Calculated properties

crystal, symmetry, system, theory, remark, result, lab value
Gd₇RuI₁₂ (gadolinium ruthenium iodide), "R3̄, no. 148", "Br_I (site 2 of 2), 8.33% Br", r2SCAN meta-GGA, -, computed largest energy gap near the Fermi level 0.438 eV; computed HOMO-LUMO gap 0.160 eV, -
CsNa₂TaS₄ (cesium sodium tantalum sulfide), "I4̄2m, no. 121", "(100) face, 14.4 Å film", r2SCAN meta-GGA, -, surface energy 0.25 J/m², -
MgTi₂C (magnesium titanium carbide), "P6₃/mmc, no. 194", "(101̄0) face, 13.3 Å film", HSE06 hybrid DFT, -, work function φ 3.12 eV, -
BaBF5, Pmn21, "(100) surface, 5.0 Å film", HSE06 hybrid DFT, -, E_vac − E_CBM 1.54 eV, -
TiSn3S3Se5, Pm, -, r2SCAN+D3(BJ), -, cell volume per atom 24.3 Å3/atom, -
NaH₄AsO₅, "P2₁/m, no. 11", -, HISS, -, computed largest energy gap near the Fermi level 7.262 eV; computed HOMO-LUMO gap 7.262 eV, -
Y-Rh-Au compound Y₄Rh₂Au, "R3̄m, no. 166", "(101̄1) face, 12.4 Å film", HSE06 hybrid DFT, doubtful: it includes the strain energy of another functional's geometry, surface energy 1.21 J/m², -
Mn-Co-Pt compound Mn₆Co₅Pt, "Immm, no. 71", "(001) face, 18.2 Å film", HISS, doubtful: it includes the strain energy of another functional's geometry, surface energy 0.88 J/m², -
VTaNbC₃ (vanadium tantalum niobium carbide), "P3m1, no. 156", -, r2SCAN meta-GGA, -, electronic density of states near the Fermi level (within about 0.4 eV) 0.408 states/eV per atom, -
Li₂BeGe (lithium beryllium germanide), "Imm2, no. 44", -, DFT (PBEsol), -, bulk elastic modulus 62 GPa, -
Rb₂BaO₂ (rubidium barium oxide), "C2/m, no. 12", "F_O, 1 in 14", r2SCAN meta-GGA, doubtful, cell spin magnetic moment 0.000 Bohr magnetons; maximum spin magnetic moment on a single atom 0.002 Bohr magnetons, -
Ta-Au-Ag compound TaAuAg, "P4/nmm, no. 129", "(110) face, 8.1 Å film", HSE06 hybrid DFT, doubtful: it includes the strain energy of another functional's geometry, surface energy 1.67 J/m², -
HfNbAg₂Ge₄ (hafnium niobium silver germanide), "Imma, no. 74", -, r2SCAN+D3(BJ)-ATM, doubtful: it includes the strain energy of another functional's geometry, formation enthalpy -0.24 eV/atom, -
FrCs₃CuBr₃ (francium cesium copper bromide), "Amm2, no. 38", -, DFT (PBEsol), -, polycrystalline longitudinal elastic wave velocity v_l 2.074 km s⁻¹; polycrystalline transverse sound velocity 1.115 km s⁻¹; Debye temperature from elastic constants 102.5 K, -
WTiSiGe3, C2, "(100) surface, 4.2 Å film", r2SCAN meta-GGA, -, work function φ 4.69 eV, -
CoPt2Ni, I4/mmm, -, EAM (force field), -, lowest q = 0 optical phonon frequency ν_opt (minus sign if imaginary) 94.83 1/cm, -
Si₃CO₈, "C2, no. 5", -, B3PW91, -, computed band gap E_g 8.43 eV, -
Li₂Ti₆O₁₃ (lithium titanium oxide), "C2/m, no. 12", "Ta_Ti (site 2 of 3), 1 in 12", r2SCAN meta-GGA, -, cell spin magnetic moment 1 Bohr magnetons; maximum spin magnetic moment on a single atom 0.209 Bohr magnetons, -
W2MoVSe8, Pmm2, -, GFN1-xTB (tight binding), doubtful: it relaxed to a cell whose proportions differ from the given one's by over 8%, electronic density of states near the Fermi level (within about 0.4 eV) 0.471 states/eV per atom, -
Cd₃Zn₃S₂Te₃Se, "Pm, no. 6", -, PET-OMAD-S (machine-learned potential), -, polycrystalline transverse sound velocity 1.891 km s⁻¹; Debye temperature from elastic constants 211.2 K, -
Sc-Pt-Au compound Sc₄PtAu₃, "Pmmm, no. 47", "Au_Sc⁰ (next to 4 Au, 4 Pt and 6 Sc), 32-atom cell", r2SCAN meta-GGA, -, "avg. 1NN radial relaxation around the defect (+ outward, − inward) 0.035 Å; displacement d_max of the most displaced host atom 0.450 Å", -
Co-Cu-In compound CoCu₃In₆, "P3m1, no. 156", -, SG4, -, electronic density of states near the Fermi level (within about 0.4 eV) 0.324 states/eV per atom, -
CoGaGe (cobalt gallium germanide), "F4̄3m, no. 216", "(110) face, 5.9 Å film", DFT-LDA, doubtful, electronic density of states near the Fermi level (within about 0.2 eV) 0.890 states/eV per atom, -
Nb₂B₃ (niobium boride), "Cmcm, no. 63", "Ni_Nb (12-fold site), 25% Ni", r2SCAN meta-GGA, -, a-axis lattice constant 3.304 Å; unit-cell edge length b 19.18 Å; lattice constant c 3.096 Å; mean distance between the dopant and its 12 nearest neighbours 2.423 Å; atomic volume change ΔΩ/Ω_0 -2.708 %, -
VGa₂O₄ (vanadium gallium oxide), "Imma, no. 74", "Nb_V, 1 in 4", DFT (PBEsol), -, electronic density of states near the Fermi level (within about 0.4 eV) 0.284 states/eV per atom; electron spin polarization in an energy window around E_F -11.27 %; cell spin magnetic moment 0.809 Bohr magnetons; maximum spin magnetic moment on a single atom 1.970 Bohr magnetons, -
AlGeTe₃, -, "Va_Ge⁰ in a sheet, 40-atom cell", HSEsol, -, computed largest energy gap near the Fermi level 0.827 eV; maximum spin magnetic moment on a single atom 0.146 Bohr magnetons, -
Au-Cu compound Au₃Cu, "I4/mmm, no. 139", "(100) face, 5.9 Å film", DFT-LDA, -, computed band gap E_g 0.00 eV, "bulk Au3Cu (ordered L1_2, Pm-3m): band gap = 0 eV (metallic, no gap)"
Au-Ag-Al compound Au₁₂Ag₃Al, "P4/mmm, no. 123", "In_Au (site 2 of 5), 1 in 24", r2SCAN meta-GGA, doubtful, substitutional energy 0.13 eV, -
Hf-Cr-In compound Hf₂CrIn, "P4/mmm, no. 123", "(110) face, 9.2 Å film", r2SCAN meta-GGA, -, computed band gap E_g 0.00 eV, -
InAlPSb, "P3m1, no. 156", "Bi_Sb (next to 1 Al and 3 In), 1 in 18", r2SCAN+SOC, -, substitutional energy 0.63 eV, -
Sr₂NiCuP₂ (strontium nickel copper phosphide), "P6̄m2, no. 187", "(112̄0) face, 4.0 Å film", AM05, -, work function φ 2.46 eV, -
Cs₂SrSn₂S₄ (cesium strontium tin sulfide), "C2/m, no. 12", "(100) face, 7.9 Å film", r2SCAN meta-GGA, -, computed band gap E_g 2.01 eV, -